crystal; functional; remark; calculated Tauc gap [eV]; refractive index at 633 nm
amorphous Ta63Hf37 oxide; r²SCAN with HSE06's shift; a learned potential made the glass; 4.77; 2.086
melt-quenched amorphous GeO2/Al2O3-doped SiO2 (18.1 mol% GeO2 and 6.4 mol% Al2O3); r²SCAN with HSE06's shift; a learned potential made the glass; 5.98; 1.505